Calculated properties

Formula  Case  Functional  Remark  Result
chlorinated m-HfO2(-111) with 2.3 terminal Cl per nm² plus 6.9 bridging Cl per nm²  O atom (bonded to C, and to Hf of the surface) of intact adsorbed HCOOH, 0.76 nm⁻² coverage  PBEsol ΔSCF on r2SCAN+rVV10 geometries  its lab check passed, but had no case like this  core-level O 1s binding energy (from the vacuum level of the adsorbate-free surface, calibrated to one measured line) 538.95 eV; core-level O 1s binding-energy shift (relative to the substrate's own line) 1.89 eV
hydroxylated α-cristobalite SiO2(101) (single silanols, 4.9 OH/nm²)  surface O atom (bonded to H and Si, and to Hf of the adsorbate; level with the adsorbate-free surface's top heavy atom) beside the adsorbed product of the step O-Hf(NEt2)3* + H → O-Hf(NEt2)2* + HNEt2 (earlier: Hf(NEt2)4 binds at O-H and loses NEt2 as HNEt2), 0.61 nm⁻² coverage  r2SCAN ΔSCF on r2SCAN+rVV10 geometries  its lab check passed, but had no case like this; the product may have lower forms  core-level O 1s binding energy (from the vacuum level of the adsorbate-free surface, calibrated to one measured line) 538.83 eV; core-level O 1s binding-energy shift (relative to the substrate's own line) 0.86 eV; initial-state part of the O 1s shift (relative to the substrate's own line) 0.87 eV; final-state (screening) part of the O 1s shift (relative to the substrate's own line) -0.01 eV